We ran HSE06 on Rb2NaCaF6 in Fm-3m, #225 and found that its E_f is -2.72 eV/atom.

When RuIrCu in P4/nmm, #129 is calculated with r2SCAN, the room-temperature resistivity is 15.8 micro-ohm cm.

When La2PdSi in Amm2, #38 is calculated with SevenNet-0 (machine-learned potential), the V/N is 26.3 A^3/atom.

When MgZn7S5Se3 in P3m1, #156 is calculated with PBEsol, the m_h* (harmonic average over directions) is 0.384 m₀, the shear modulus (VRH average) is 28.95 GPa, the VRH Young's modulus is 76.29 GPa, the elastic tensor component C11 is 111.7 GPa and the elastic tensor component C12 is 53.02 GPa.

When Si3Ge2Sn in I-4m2 (-1.2% uniaxial strain along [001]) is calculated with B3LYP, the calculated VBM–CBM gap is 1.30 eV.

We ran MS2 on LiYPdSi in F-43m, #216 and found that its V/N is 16.6 A^3/atom.

When Pb3Ge5 in Pmm2 (on the lattice of Sn3Ge5) is calculated with HSE06, the density of states within about 0.2 eV of the Fermi energy is 0.100 states/eV per atom.

We ran MACE-MPA-0 (machine-learned potential) on RhNi2Ag3 in P4/mmm, #123 (same cell size and shape as RhNi2Zn3) (remark: without LO-TO splitting) and found that its highest phonon wavenumber at q = 0 (without LO–TO splitting) is 280 cm-1.

We ran r2SCAN on AgScSe2 in I-42d, #122 (remark: without LO-TO splitting) and found that its highest phonon wavenumber at q = 0 (without LO–TO splitting) is 281 cm-1.

When Ti2ZrS4Se2 in P3m1, #156 (biaxially strained by -1% in the (0001) plane) is calculated with v2-sregTM, the density of states within about 0.2 eV of the Fermi energy is 0.153 states/eV per atom.

We ran PBEsol on GeSi5 in I-4m2 (at 1 GPa) (remark: without LO-TO splitting) and found that its highest phonon wavenumber at q = 0 (without LO–TO splitting) is 502 cm-1.

When TlIn3H4O4 in P1, #1 is calculated with HSE06+D3(BJ), the bulk modulus is 31 GPa.

We ran HSE06 on Ag2PtCuAl2 in C2, #5 (same cell size and shape as Ir2PtCuAl2) and found that its calculated VBM–CBM gap is 0.00 eV.

When TaV2Mo5 in I4/mmm, #139 is calculated with PET-OMat-S (machine-learned potential), the shear modulus (VRH average) is 75.04 GPa, the VRH Young's modulus is 202.8 GPa, the elastic tensor component C11 is 365.4 GPa, the elastic tensor component C12 is 156.0 GPa, the elastic tensor component C13 is 157.6 GPa and the elastic tensor component C33 is 368.8 GPa.

When Hg3ZnSTe3 in R3m is calculated with r2SCAN+D4, the V/N is 30.9 A^3/atom.

We ran optB88-vdW on CsKLuInCl6 in R3, #146 and found that its calculated direct band gap is 3.457 eV.